Computed values

the reaction CH2CHNCH* → CHCHNCH* + H* on Al-terminated NiAl(100)
functional: optB88-vdW//rev-vdW-DF2
remark: the same calculation in rev-vdW-DF2 missed its lab check
activation barrier from the adsorbed reactant: 0.75 eV

decomposition of Al(Me-amd)(C2H5)* to Al(C2H5)* + Me-amd* on the Al-terminated (10-11) face of Ni2Al3, Me-amd: N,N'-dimethylacetamidinate
functional: r2SCAN+rVV10//rev-vdW-DF2
remark: the same calculation in rev-vdW-DF2 missed its lab check; DFT didn't follow the whole path
activation barrier from the adsorbed reactant: 1.08 eV

the reaction H2O* → OH* + H* on Rh(211) precovered with 2.8 CH2CHCH2 per nm², 1.07 nm² cell
functional: r2SCAN+rVV10//rev-vdW-DF2
remark: the same calculation in rev-vdW-DF2 missed its lab check on clean surfaces' barriers; the slab's lower magnetic state isn't used
activation barrier from the adsorbed reactant: 0.77 eV
reverse activation barrier from the separately adsorbed products: 1.09 eV
energy of the transition state less that on the clean surface, both relative to the gas: 0.30 eV

dissociation of adsorbed NH3 to adsorbed NH2 and H on Mo(110) with 1.7 preadsorbed acetylacetonate ligands per nm², 1.75 nm² cell, acac: acetylacetonate
functional: RPBE//rev-vdW-DF2
remark: the search may have missed a lower arrangement of the layer
activation barrier from the adsorbed reactant: 0.92 eV
reverse activation barrier from the separately adsorbed products: 1.84 eV

N2H4* → 2 NH2* on Ir(100)
functional: r2SCAN+rVV10//rev-vdW-DF2
remark: the same calculation in rev-vdW-DF2 missed its lab check
activation barrier from the adsorbed reactant: 0.35 eV
energy of the transition state relative to the gas-phase reactant: -1.88 eV

reaction Ti(cyclo[CCHCHCHCH])* → Ti* + cyclo[CCHCHCHCH]* on Si/Ti-terminated C54-TiSi2(131) (axes a < b < c)
functional: r2SCAN+rVV10//rev-vdW-DF2
remark: the same calculation in rev-vdW-DF2 missed its lab check; DFT didn't follow the whole path
activation barrier from the adsorbed reactant: 1.84 eV

reaction AlH3(N(CH3)3)* → AlH2(N(CH3)3)* + H* on Al/Cu-terminated θ-CuAl2(101)
functional: rev-vdW-DF2
remark: this method missed its lab check; a bond is so stretched that an adsorbate may be little more than its pieces; the path may not begin at the reactant's pose; it probably has a faster way to split
activation barrier from the adsorbed reactant: 0.22 eV

Si3H8* → SiH3SiH2* + SiH3* step on Si-terminated CoSi2(111) already holding 3.6 CO* per nm², surface cell area 1.12 nm²
functional: r2SCAN+rVV10//rev-vdW-DF2
remark: the same calculation in rev-vdW-DF2 missed its lab check on clean surfaces' barriers
activation barrier from the adsorbed reactant: 0.88 eV
energy of the transition state relative to the gas-phase reactant: 0.41 eV
energy of the transition state less that on the clean surface, both relative to the gas: 0.17 eV

the reaction IrCl(CO)3* → Ir(CO)3* + Cl* on Al/Ir-terminated IrAl(110) precovered with 7.8 H per nm², 1.02 nm² cell
functional: rev-vdW-DF2
remark: this method missed its lab check on clean surfaces' barriers; a bond is so stretched that an adsorbate may be little more than its pieces; an adsorbed state may be short-lived
activation barrier from the adsorbed reactant: 0.26 eV

N2O* → NO* + N*, Ru(0001), 3.1 Me-amd nm⁻² precoverage, 1.59 nm² cell, Me-amd: N,N'-dimethylacetamidinate
functional: rev-vdW-DF2
remark: this method missed its lab check on clean surfaces' barriers
activation barrier from the adsorbed reactant: 0.20 eV
energy of the transition state relative to the gas-phase reactant: -1.04 eV

elementary step HI* → H* + I* on the (111) surface of NiSi terminated by both Ni and Si, pre-covered with 6.0 I per nm², surface cell area 1.16 nm²
functional: RPBE//rev-vdW-DF2
remark: an adsorbed state may be short-lived
activation barrier from the adsorbed reactant: 1.23 eV

SiHCl3* → SiCl3* + H* on the Si-terminated tetragonal MoSi2(112) surface with 1.8 C6H6/nm² preadsorbed, surface cell area 1.65 nm²
functional: RPBE//rev-vdW-DF2
remark: only an estimate, as no saddle converged; the reactant is unbound in this method, so this means little
activation barrier from the adsorbed reactant: 0.76 eV

the reaction Mo((CH3)3CN)2* → Mo((CH3)3CN)* + (CH3)3CN* on Mo/N-terminated β-Mo2N(001)
functional: optB88-vdW//rev-vdW-DF2
remark: the same calculation in rev-vdW-DF2 missed its lab check; the program warned about an electronic state
activation barrier from the adsorbed reactant: 1.71 eV

dissociation of adsorbed AlH(CH3)2F into adsorbed AlH(CH3)2 and F on the Al/Ru-terminated RuAl(110) surface
functional: r2SCAN+rVV10//rev-vdW-DF2
remark: the same calculation in rev-vdW-DF2 missed its lab check; the barrier may be too low, as DFT didn't follow the whole path; the slab's lower magnetic state isn't used
activation barrier from the adsorbed reactant: 0.78 eV

the reaction HCN* → CH* + N* on Si-terminated tetragonal WSi2(112) precovered with 12.1 N per nm², 1.24 nm² cell
functional: rev-vdW-DF2
remark: this method missed its lab check on clean surfaces' barriers; the surface itself rearranges; the layer rearranges into a lower form than its reference; the layer has a lower arrangement that the search missed; the barrier may be too high, as the path starts above the reactants' lowest state; the saddle has no imaginary mode on a rigid slab; counts from the reactant's rearranged layer; the top may be too high, as its layer is in a higher form than the reactant's; may include a further rebuilding of the surface; a lower path, on which other bonds change too, may exist; the barrier may be too low, as DFT didn't follow the whole path
activation barrier from the adsorbed reactant: 1.86 eV

the reaction cyclo[CH(SiCl2)CHCHCHCH]* → (Cp)* + SiCl2* on Si-terminated Mo5Si3(110)
functional: rev-vdW-DF2
remark: this method missed its lab check
activation barrier from the adsorbed reactant: 0.92 eV